First-principles data

La2NiRhO6 (C2/m)
functional: r²SCAN+U
mean Bader basin volume (La): 17.6 Å³
mean Bader basin volume (Ni): 8.2 Å³
mean Bader basin volume (Rh): 10.5 Å³
mean Bader basin volume (O): 11.4 Å³

Ti4Mn3Ga (No. 47)
functional: DFT-r2SCAN
mean Bader basin volume (Ti): 11.0 Å³
mean Bader basin volume (Mn): 17.5 Å³
mean Bader basin volume (Ga): 19.4 Å³

YAgZnAl (No. 216)
functional: DFT-r2SCAN
mean Bader basin volume (Y): 15.1 Å³
mean Bader basin volume (Ag): 23.5 Å³
mean Bader basin volume (Zn): 20.0 Å³
mean Bader basin volume (Al): 16.8 Å³

Ta3H2 (No. 12)
functional: DFT-r2SCAN
mean Bader basin volume (Ta): 16.6 Å³
mean Bader basin volume (H): 4.5 Å³

ScNbCu (P4/nmm)
functional: DFT-r2SCAN
mean Bader basin volume (Sc): 11.7 Å³
mean Bader basin volume (Nb): 21.8 Å³
mean Bader basin volume (Cu): 18.8 Å³

YSBr (No. 59)
functional: r²SCAN+rVV10
mean Bader basin volume (Y): 14.6 Å³
mean Bader basin volume (S): 32.4 Å³
mean Bader basin volume (Br): 39.9 Å³

SrSiF6 (R-3m)
functional: DFT-r2SCAN
mean Bader basin volume (Sr): 16.1 Å³
mean Bader basin volume (Si): 2.3 Å³
mean Bader basin volume (F): 12.5 Å³

Np6PuO12 (No. 2)
functional: r²SCAN+U
mean Bader basin volume (Np): 18.0 Å³
mean Bader basin volume (Pu): 19.1 Å³
mean Bader basin volume (O): 13.9 Å³

C14H10N4O3 (P-1)
functional: r²SCAN+rVV10
mean Bader basin volume (C): 9.8 Å³
mean Bader basin volume (H): 5.5 Å³
mean Bader basin volume (O): 16.5 Å³
mean Bader basin volume (N): 11.6 Å³

Tl3BeCl5 (No. 140)
functional: r²SCAN+rVV10
mean Bader basin volume (Tl): 29.3 Å³
mean Bader basin volume (Be): 1.8 Å³
mean Bader basin volume (Cl): 29.0 Å³

Ag13Sb2 (No. 2)
functional: DFT-r2SCAN
mean Bader basin volume (Ag): 17.8 Å³
mean Bader basin volume (Sb): 22.6 Å³

Sr3PtAu2 (No. 65)
functional: DFT-r2SCAN
mean Bader basin volume (Sr): 18.8 Å³
mean Bader basin volume (Pt): 34.3 Å³
mean Bader basin volume (Au): 34.1 Å³